When triclinic BaY2(SeO3)4 (space group P-1, #2) is calculated with HSE06, on the structure from r2SCANh, of the electrons alone, at long wavelengths, the HSE06 refractive index is 1.707 and the birefringence at the HSE06 level is 0.100.
We ran DFT-HSE06 on orthorhombic lithium metasilicate (space group Cmc21, #36) (temperature: 300) and found that its phonon thermal conductivity in the direction of highest conductivity at 300 K from HSE06 Boltzmann transport calculations is 14.11 W m-1 K-1, its average isotopically pure lattice thermal conductivity at 300 K (BTE, HSE06) is 11.70 W m-1 K-1, its relative weight of the four-phonon channel in the scattering of phonons that carry heat, from HSE06-based Boltzmann transport at 300 K is 7.6 %, its Λ50 at 300 K (phonon BTE, HSE06) is 40.4 nm, its lattice thermal conductivity along the a axis at 300 K from the Boltzmann transport equation with HSE06 is 9.64 W m-1 K-1 and its lattice contribution to the thermal conductivity along b at 300 K (Boltzmann transport, HSE06 hybrid functional) is 10.89 W m-1 K-1.